DFT results

Within r²SCAN, a (311)-oriented InCr<sub>2</sub>Se<sub>4</sub> surface (space group #227) (Cr (out of 3 Cr) termination above 2 Se) is found to have a work function of 4.5 eV. a (101)-oriented Pr<sub>5</sub>Tl<sub>3</sub> surface (space group #140) (Pr termination above Tl) was studied in r²SCAN, where its work function equals 3.2 eV.